- freestanding (100)-oriented Hf<sub>0.5</sub>Zr<sub>0.5</sub>O<sub>2</sub> thin film 6 cation layers thick, cut from the ferroelectric orthorhombic Pca2_1 phase, P along c, Hf and Zr in alternate planes, 1×2 periodicity, bare slab, doping 2 In_Hf and 1 V_O per 51 Å², dopant sites in the second cation plane from the face with the lower vacuum level before doping: LDA on r²SCAN+rVV10 geometries (remark: the same calculation in r2SCAN+rVV10 missed its lab check; the doped film is only metastable with the dopants in the middle; includes a rearrangement of a face with the dopants in the middle) segregation energy of In from the film's middle, negative if favorable -0.162 eV per In